First-principles data

Task: estimate the r²SCAN result for Mo2NiB2 [P4/mbm].
Answer: DOS at EF 0.39 per eV per atom

Task: estimate the r²SCAN result for CrMnP2 [Pmc21].
Answer: DOS at EF 0.46 per eV per atom

Task: estimate the r²SCAN result for CaCu₁₀Ag [Pmmm].
Answer: DOS at EF 0.29 per eV per atom

Task: estimate the r²SCAN result for Zr₂CO [C2/c].
Answer: DOS at EF 0.30 per eV per atom

Task: estimate the r²SCAN result for Rh₂PdSi₂ [P4/mbm].
Answer: DOS at EF 0.37 per eV per atom

Task: estimate the r²SCAN result for Ti₃WMo₂B₄ [Amm2].
Answer: DOS at EF 0.34 per eV per atom

Task: estimate the r²SCAN result for MgCu₄Zn₈ [I4/mmm].
Answer: DOS at EF 0.16 per eV per atom

Q: What does r²SCAN give for Ca₂Ir₃AuGe₄ [P4̄m2]?
A: The DOS at EF is 0.54 per eV per atom.

Q: What does r²SCAN give for Ir₂GaAl [P4/mmm]?
A: The DOS at EF is 0.25 per eV per atom.

Q: What does r²SCAN give for Ni2BiTe [P-6m2]?
A: The DOS at EF is 0.63 per eV per atom.

Q: What does r²SCAN give for ScCo₆Al₅ [Cmmm]?
A: The DOS at EF is 0.20 per eV per atom.

Task: estimate the r²SCAN result for MgPd₅Al [P4/mmm].
Answer: DOS at EF 0.43 per eV per atom

Task: estimate the r²SCAN result for NiPdAs [P4/nmm].
Answer: DOS at EF 0.77 per eV per atom

Q: What does r²SCAN give for Y₃ScZn₂ [Pmc2₁]?
A: The DOS at EF is 0.32 per eV per atom.

Q: What does r²SCAN give for Rh₂CuSi [Fm3̄m]?
A: The DOS at EF is 0.34 per eV per atom.

Q: What does r²SCAN give for Sr₃RhGa₃ [C2/m]?
A: The DOS at EF is 0.72 per eV per atom.

Q: What does r²SCAN give for LaMgRu [C2/m]?
A: The DOS at EF is 0.45 per eV per atom.

Q: What does r²SCAN give for NaMnTiS4 [P2/m]?
A: The DOS at EF is 0.18 per eV per atom.

Q: What does r2SCAN+U give for SrCo₂SbF₈ [P1̄]?
A: The DOS at EF is 0.55 per eV per atom.

Q: What does r²SCAN give for PrZn₂ [Imma]?
A: The DOS at EF is 0.82 per eV per atom.

Task: estimate the r²SCAN result for Sc₅CoPd₄ [P4/mmm].
Answer: DOS at EF 0.53 per eV per atom

Task: estimate the r²SCAN result for LaOs₄B₄ [P4₂/n].
Answer: DOS at EF 0.68 per eV per atom

Q: What does r²SCAN give for MnIr₃Zn₂ [Cmmm]?
A: The DOS at EF is 0.53 per eV per atom.

Q: What does r²SCAN give for Zr₂Mo₃Si₄ [P2₁/c]?
A: The DOS at EF is 0.60 per eV per atom.

Task: estimate the r²SCAN result for HfZrTiAl [I4̄m2].
Answer: DOS at EF 1.15 per eV per atom

Q: What does r²SCAN give for V₆BC₃ [P2₁/m]?
A: The DOS at EF is 0.52 per eV per atom.

Task: estimate the r²SCAN result for NiGaSi [F-43m].
Answer: DOS at EF 0.30 per eV per atom

Task: estimate the r²SCAN result for Ca₂Ru₂Al [Immm].
Answer: DOS at EF 0.42 per eV per atom

Task: estimate the r²SCAN result for Sc₄Rh₇Sn₆ [Im3̄m].
Answer: DOS at EF 0.45 per eV per atom

Q: What does r²SCAN give for BaBi2F11 [Ibam]?
A: The DOS at EF is 0.25 per eV per atom.

Task: estimate the r²SCAN result for Pd₅GaSi [P4/mmm].
Answer: DOS at EF 0.29 per eV per atom

Task: estimate the r²SCAN result for Mg₃In [I4/mmm].
Answer: DOS at EF 0.37 per eV per atom